DFT results

r²SCAN+rVV10 run on clean NiAl(110) surface, surface Ni atom (bonded to 6 Al and 4 Ni, and to O of the adsorbate; 0.2 Å below the adsorbate-free surface's top heavy atom) beside reacted CO2 (split into O (on Al and Ni) and CO (on Ni)), coverage 1.08 per nm² (remark: other products may be lower) finished: shortest Ni-Al bond distance = 2.40 Å, longest Ni–Al bond length = 2.60 Å, shortest Ni–Ni bond = 2.67 Å, longest Ni–Ni bond = 2.93 Å, length of the Ni-O bond to the adsorbed species = 1.96 Å